First-principles data

## O vacancy decorated with 2 H atoms near the amorphous SiO2/amorphous InGaZnO4 interface, at a depth of 6.3 Å in amorphous InGaZnO4 from interface 2
DFT-HSE06 results
remark: one site in one model; one charge is only metastable; the glass itself may hold the carrier; the passivant doesn't stay bonded at the defect; includes a wider rearrangement of the stack; an unsure charge correction; its depth differs with its charge; this method missed its lab check
(+4/+2) charge transition level above the VBM of amorphous InGaZnO4: 2.80 eV